With PBEsol+DMFT, we obtain for MgFe6Ge4 (0001) (R-3m) (6.5 Å film) a max. long-lived d moment (PM state) of 1.885 Bohr magnetons, a max. d-shell μ_inst of 2.403 Bohr magnetons and a quasiparticle mass enhancement of 4.787.

With PBEsol+DMFT, we obtain for Pt3Ni4 (010) (Immm) (3.6 Å film) a max. long-lived d moment (PM state) of 0.847 Bohr magnetons, a max. d-shell μ_inst of 1.058 Bohr magnetons and a quasiparticle mass enhancement of 3.149.

With PBEsol+DMFT, we obtain for V6AlSn (Pm-3) a max. long-lived d moment (PM state) of 0.435 Bohr magnetons and a max. d-shell μ_inst of 1.951 Bohr magnetons.

With PBEsol+DMFT, we obtain for a Ta substitutional on Hf (18-fold site) in Hf2Fe12P7 (P-6) (1 in 4) a max. long-lived d moment (PM state) of 0.464 Bohr magnetons and a max. d-shell μ_inst of 1.803 Bohr magnetons.